Within ωB97M-V/SMD//B3LYP-D4, the aqueous oxidation of the Si-B bond of SiH2(OH)-BH3⁻ (a cluster model of boron-doped silicon) by H2O2 with F⁻ (1 mol dm⁻³ preassociated etchant, 3 further water molecules treated explicitly, oxidation in one elementary step) (remark: this method missed its lab check; the change with temperature is unreliable; continuum solvation is poor at so high a charge) is found to have an overall free-energy barrier ΔG‡ (80 °C, largest climb from the reactants or any earlier minimum) of 142.2 kJ mol⁻¹ and a log10 of the Eyring rate constant per bond (s⁻¹) at 80 °C and 1 M preassociated etchant of -8.2. the gas-phase reaction Hf(CH3O)3Cp + Si(OH)2(OSiH3)2 → Hf(OSi(OH)(OSiH3)2)(CH3O)3 + CpH (second reactant: a molecular model of a geminal silanol; surface modeled: silica) was studied in ωB97X-D3(BJ), where its change in entropy from reactants to products at 298 K and 1 bar equals -11.8 J/(mol K). Within RPBE//rev-vdW-DF2, SiICH3* dissociation into CH3* + SiI* on the silicon-terminated (210) surface of HfSi (b < c < a setting) (remark: not checked against measurements) is found to have a reaction energy at infinite separation of the adsorbed species of 0.98 eV. Bi-doped GaN (P63mc, 2.78% of N sites substituted, 1.2×10²¹ cm⁻³) (neutral dopants arranged periodically, fixed undoped r2SCAN cell, without spin-orbit interaction) was studied in TASK on r2SCAN geometries (remark: not checked against measurements), where its number of free carriers per dopant atom in the host bands equals 0.00. Within r2SCAN + T-matrix and Boltzmann transport, a Pt interstitial defect in Ge (neutral charge state) (remark: this method missed its lab check) is found to have a critical defect density nc for a 10% loss of lattice thermal conductivity (LTC) at 300 K of 4e+18 per cm³ and a critical defect density nc for a 50% loss of lattice thermal conductivity (LTC) at 300 K of 8e+19 per cm³. A pair made of a H interstitial defect and an O vacancy in θ-Al2O3 (C2/m, no. 12) (charge 0, spin 1/2, on the O site with 3 Al at a mean 1.79 Å, about Cs symmetry, nucleus: O with 3 Al at 1.76 to 1.87 Å, 3.07 Å from the atom with the most spin) was studied in PBEsol on HSE06 geometries (remark: this charge is never the stable one), where its ¹⁷O isotropic hyperfine coupling constant equals -16.0 MHz, its anisotropic part b of the ¹⁷O hyperfine interaction (A∥ = a_iso + 2b) equals -2.35 MHz, its ¹⁷O quadrupole coupling constant equals 2.89 MHz and its local spin population from Voronoi analysis equals 0.027 electrons. the reaction HfI2* → HfI* + I* on Hf/N-terminated HfN(100) was studied in rev-vdW-DF2 (remark: this method missed its lab check; the saddle has no imaginary mode on a rigid slab), where its activation energy from the adsorbed reactant equals 0.84 eV. Within DFT-r2SCAN, a pair made of a N dopant on a S site and a N dopant on a S site in molybdenite (MoS2) (P63/mmc, no. 194) (2H polytype, at the measured lattice, charge 0, D3h symmetry, atom: the other of the defect's two N, with 1 N and 3 Mo as neighbours) (remark: the structure may be metastable in r2SCAN) is found to have an Einstein frequency along the stiffest axis (all other atoms fixed) of 639 cm⁻¹, an Einstein wavenumber along the intermediate principal axis (all other atoms fixed) of 637 cm⁻¹ and a ν̃_E (softest axis, all other atoms fixed) of 590 cm⁻¹. the gas-phase ligand exchange Rh(EtCp)(chd) + AlCl3 → Rh(chd)Cl + Al(EtCp)Cl2 (chd: 1,3-cyclohexadiene) was studied in r2SCAN-D4//ωB97X-D3(BJ) (remark: not checked against measurements), where its enthalpy of the singlet transition state for step 1 of 2 relative to the separated reactants at 298 K equals -25.9 kJ mol⁻¹. Within r2SCAN+rVV10//rev-vdW-DF2, MoF5 on CH3-precovered Mo(110) (7.1 CH3/nm²) (periodic surface cell of 1.12 square nanometres) (remark: the same calculation in rev-vdW-DF2 missed its lab check on clean surfaces; the layer rearranges into a higher form than its reference, and a lower one may exist) is found to have an Ead (negative = bound) of -3.20 eV. a near-interface V_Ga at HfO2/GaN(0001) (GaN (0001) Ga-face against HfO2, interface 1, 3.5 Å into GaN, site bonded to 4 N) was studied in DFT-HSE06 (remark: one site in one model; a metastable level; includes a wider rearrangement of the stack; a broken-symmetry spin state; this method missed its lab check), where its E(+1/0) − EV, with EV of GaN equals 1.83 eV, its depth of the (+1/0) level below the GaN conduction band minimum equals 1.38 eV, its ε(+1/0) − E_VBM, a-HfO2 equals 2.91 eV and its energy from the +1/0 transition level up to the amorphous HfO2 CBM equals 2.64 eV. an extra Bi atom in amorphous Ti38B25N37 (relaxed from the largest voids, mean over sites) was studied in DFT-r2SCAN (remark: a learned potential made the glass), where its Bi Bader charge in the transition state for the lowest-barrier migration hop equals -0.41 e, its V_Bader(Bi) at the lowest-barrier saddle point equals 27.6 Å³, its magnetic moment of Bi at the easiest hop's saddle equals 0 Bohr magnetons and its nearest-neighbour distance of Bi at the saddle point of the lowest-barrier hop equals 2.49 Å. Within r2SCAN+rVV10, a surface N atom (bonded to 2 Si, and to C of the adsorbate; 0.2 Å below the adsorbate-free surface's top heavy atom) beside reacted octafluorocyclobutane (split into C4F5 (on N and Si) and 3 × F (on Si)) on pristine (0001) facet of β-phase Si3N4 (θ = 0.67 nm⁻²) (remark: the surface is metastable, as it has a lower form; other products may be lower) is found to have a minimum N–Si bond length of 1.75 Å, a largest bond length d(N–Si) of 1.79 Å and a distance from surface N to the bonded C atom of the adsorbate of 1.43 Å. Within LAK on r2SCAN geometries, the metal with the most spin at an O vacancy holding one H (charge 0; with one electron trapped on metals) in amorphous multicomponent oxide with In, Ga and Zn cations in a mole ratio of 2:1:1 (remark: not checked against measurements; a learned potential made the glass; the isotropic part lacks core polarization; such forms are almost never the stable ones; most sites may ionize in a larger cell) is found to have a Fermi contact hyperfine constant for ¹¹⁵In, mean of 7 cases where the site is In of 3606 MHz, an A_iso(¹¹⁵In) (min. of 7 sites where that metal is In) of 1677 MHz, a maximum ¹¹⁵In a_iso across the 7 sites where that metal is indium of 7671 MHz and a 1σ of the isotropic ¹¹⁵In HFC over 7 sites where that metal is In of 2266 MHz. a shorted capacitor of polar (Pca21) ZrO2 (001) between Ti-ended TiN(111) electrodes (8 cation planes thick, rock-salt TiN strained to fit the film, abrupt single-domain model, polarization counted from cubic fluorite, with 1/2 O added for each outermost cation at its top interface, polarized toward the top interface, planes counted from the interface that the polarization points away from) was studied in r2SCAN+rVV10 (remark: not checked against measurements), where its out-of-plane polar displacement of cations relative to anions in cation layer 2 equals 0.24 Å, its out-of-plane polar displacement of cations relative to anions in cation layer 3 equals 0.26 Å, its out-of-plane polar displacement of cations relative to anions in cation layer 4 equals 0.26 Å, its out-of-plane polar displacement of cations relative to anions in cation layer 5 equals 0.26 Å, its out-of-plane polar displacement of cations relative to anions in cation layer 6 equals 0.25 Å and its out-of-plane polar displacement of cations relative to anions in cation layer 7 equals 0.17 Å. An added Al atom (bonded to 3 N at 1.85 to 1.91 Å; 2.1 Å into the amorphous Si3N4 from the interface) at a Si dangling bond (backed by three N) with Al in place of the Si (charge -3; spin moment 1 μB; 2.1 Å into the amorphous Si3N4 from the interface) in a stack of SiO2 with an underlying Si3N4 layer was studied in PBEsol ΔSCF on HSE06 geometries (remark: atoms' shifts narrowly missed their lab check; one small model of the interface; the mean of any spin-split line; includes a move of the unpaired electrons, which photoemission may not show), where its Al 2p BE vs. amorphous Si3N4 VBM (calibrated to one measured line) equals 70.71 eV. Within LAK on r2SCAN geometries, an In atom (bonded to 5 O; 3.90 Å from the defect) at interstitial H (charge +1; as a hydroxyl; nearest metals Ga at 2.5 Å, In at 2.7 Å, In at 2.8 Å, Ga at 3.1 Å and In at 3.1 Å) in In-Ga-O in the amorphous phase (In:Ga at. ratio 2:1) (remark: such values missed their lab check, which had only other elements; a learned potential made the glass; includes a lasting rearrangement of the glass) is found to have a ¹¹⁵In nuclear quadrupole coupling constant (C_Q) of 176 MHz. the gas-phase ion-pair formation e⁻ + BMe2(NC4H8) → BMe(NC4H8)⁺ + CH3⁻ + e⁻ (ligand: pyrrolidino) was studied in r2SCAN-D4//ωB97X-D3(BJ) (remark: not checked against measurements), where its minimum energy thermochemically required for the reaction at 0 K equals 9.77 eV. perovskite BaTiO3 with 1 Ti replaced by Zn and 2 Ba by La in a supercell of 8 formula units (minimum-energy configuration among those sampled, fully optimized, Cm symmetry, a ≤ b ≤ c in pseudocubic notation) was studied in DFT-PBEsol (remark: the same calculation in r2SCAN+rVV10 missed its lab check; the cell is polar, so this may be a frozen ferroelectric's response), where its wavenumber of the soft transverse optical phonon polarised along a equals 59 cm⁻¹, its frequency of the b-polarised soft phonon equals 142 cm⁻¹, its polar soft-mode frequency ωSM along c equals 142 cm⁻¹, its soft-mode fraction of the ionic dielectric tensor component ε_ion,aa equals 0.60, its soft-mode dielectric strength normalised to the sum over all polar phonons (E ∥ b) equals 0.15 and its soft-mode fraction of the ionic dielectric constant along c equals 0.15. Ti (P63/mmc, no. 194) was studied in RPBE on rescaled r2SCAN geometries (remark: not checked against measurements), where its bulk ballistic G/A along [11-20] (T = 300 K) equals 0.620 ×10¹⁵ S/m². Within ωB97X-D3(BJ), the product complex of the gas-phase ligand exchange IrF6 + Al(N(CH3)2)3 → Ir(N(CH3)2)F5 + Al(N(CH3)2)2F (quartet) (remark: spin-contaminated) is found to have an entropy difference ΔS vs. free reactants (298 K, 1 bar) of -120.6 J/(mol K), a F-Al distance (shortest additional bond between the two reactants) of 1.85 Å, a F-Al Mayer bond order (shortest additional bond between the two reactants) of 0.64, a F-Al distance (longest additional bond between the two reactants) of 1.87 Å, a F-Al Mayer bond order (longest additional bond between the two reactants) of 0.63 and a net Hirshfeld charge on the first reactant moiety of -1.16 e. Within RPBE, a single Ru adatom at a close-packed step of Pd(100) (remark: the same calculation in r2SCAN+rVV10 missed its lab check on metal adatoms; the adatom is metastable, as it's lower once it enters or rearranges the surface; the slab's magnetism may be an artefact) is found to have an E_ads at the step foot (vs. free atom, negative = bound) of -4.440 eV. the monoclinic P21/c phase of HfO2 with 3.12% of the O atoms removed for charge compensation and 12.5% of the cations replaced by La, layer by layer, in adjacent cation planes normal to the b axis of the ferroelectric phase (relaxed lattice, Hf28La4O62 simulation cell) was studied in r2SCAN+rVV10 (remark: not checked against measurements), where its average high-frequency dielectric constant ε∞ equals 4.55. The band of the bend of OH bonded to Si (mixed with the Si-O stretch of OH bonded to Si; the higher in wavenumber of 2 such; one mode per cell) at the reacting site after the step O-H* + HfCl4 → O-HfCl3* + HCl on hydroxylated α-quartz SiO2(10-10) with 7.6 vicinal Si–OH per nm² (slab model with a cell area of 1.3 nm²) was studied in rev-vdW-DF2 (remark: such values missed their lab check in r2SCAN+rVV10; the product may have lower forms), where its harmonic frequency equals 1060 cm⁻¹. AlH(CH3)/Al3Sc(111) (Al/Sc termination, acac precoverage 2.5 × 10¹⁴ cm⁻²) (2.03 nm² cell, acac: acetylacetonate) was studied in optB88-vdW//rev-vdW-DF2 (remark: the same calculation in rev-vdW-DF2 missed its lab check on clean surfaces), where its formation energy using bulk aluminum and the gas-phase CH4 molecule as references equals -0.81 eV. Within DD-PBE0 on HSE06 geometries, a Hg dopant on a Hf site in m-HfO2 (charge -1, spin 1/2, about C1 symmetry, nucleus: Hg with 6 O at 2.12 to 2.40 Å, part of the defect, 2.21 Å from the atom with the most spin) (remark: the isotropic part lacks core polarization) is found to have a ¹⁹⁹Hg isotropic hyperfine parameter a of -1645 MHz and an anisotropic ¹⁹⁹Hg hyperfine constant b (A∥ = a + 2b) of -118 MHz. Within PBEsol on HSE06 geometries, an O dangling bond (backed by one Si) (charge -1; 0.8 Å into the amorphous SiO2 from the interface; nearest its centre are O at 0.0 Å, Si at 1.5 Å and O at 3.0 Å) in a stack of SiO2 on Si(111) (model 2) (remark: atoms' shifts narrowly missed their lab check; one small model of the interface) is found to have an initial-state shift in the 1s binding energy of one oxygen atom caused by the defect centered 0.0 Å away of -2.77 eV, an initial-state shift in the 2p binding energy of one silicon atom caused by the defect centered 1.5 Å away of -1.44 eV, an initial-state shift in the 1s binding energy of one oxygen atom caused by the defect centered 3.0 Å away of -0.94 eV, an initial-state shift in the 2p binding energy of one silicon atom caused by the defect centered 3.3 Å away of -0.56 eV, an initial-state shift in the 1s binding energy of one oxygen atom caused by the defect centered 3.3 Å away of -0.58 eV and a defect-induced Si 2p BE shift without final-state effects (mean of 3 atoms 3.4 Å from the defect center) of -0.52 eV. Within ωB97M-V//ωB97X-D3(BJ), the gas-phase dissociation Mo(CO)5(thf)⁺ → Mo(CO)5 + THF⁺ (thf: tetrahydrofuran) (remark: not checked against measurements; far from the other functionals) is found to have a ΔE of dissociation at 0 K of 3.43 eV. Within LAK on r2SCAN geometries, an O atom (bonded to 3 In and 1 Zn at 1.90 to 2.25 Å) in amorphous In-Zn oxide (In:Zn = 2:1) (defect-free, quenched sample 6) (remark: such values missed their lab check; a learned potential made the glass) is found to have a NQCC C_Q for ¹⁷O of 1.47 MHz. Within G0W0@ωB97X-D3(BJ)//ωB97X-D3(BJ), gaseous MoCl(PMe3) (name: chloro(trimethylphosphine)molybdenum) (remark: not checked against measurements) is found to have an ionisation energy of occupied level 7, counted from the highest, degenerate levels grouped of 10.4 eV, an ionisation energy of occupied level 8, counted from the highest, degenerate levels grouped of 11.2 eV, an ionisation energy of occupied level 9, counted from the highest, degenerate levels grouped of 11.8 eV, an ionisation energy of occupied level 10, counted from the highest, degenerate levels grouped of 12.7 eV, an ionisation energy of occupied level 11, counted from the highest, degenerate levels grouped of 14.5 eV and an ionisation energy of occupied level 12, counted from the highest, degenerate levels grouped of 14.9 eV. O-deficient site (V_O) with 2 H added, close to the a-HfO2/a-Al2O3 interface (at a depth of 0.1 Å in amorphous Al2O3 from interface 1) was studied in HISS (remark: one site in one model; shallow levels aren't counted; the passivant doesn't stay bonded at the defect; the defect moves or rebonds away from this site; a nearby site is lower; a lower state of another sort isn't counted; its depth differs with its charge), where its thermodynamically stable charge state with EF at the valence band maximum of amorphous HfO2 equals 4 e and its charge state of lowest formation energy at the conduction band minimum of amorphous HfO2 equals 0.00 e. Within r2SCAN with semicore states, the 8 Ga atoms in amorphous multicomponent oxide with In, Ga and Zn cations in a mole ratio of 5:1:3 (no defects, quench #5) (remark: such values missed their lab check; a learned potential made the glass) is found to have an absolute gallium-71 quadrupolar coupling C_Q averaged over all gallium atoms of 12.4 MHz and an average absolute nuclear quadrupole coupling constant (C_Q) of ⁷¹Ga for the 7 sites with 4-fold oxygen coordination of 12.5 MHz.